Simulation summary

PBEsol predicts that Al2InYO6 in P-3m1, #164 (cell parameters taken from ScInAl2O6) has a static dielectric constant of 10.8.

PBEsol gives In2ZnS4 in Ama2, #40 a hole mass (harmonic mean over directions) of 0.527 m_e and an energy relative to the I-4 order of 13.44 meV/atom.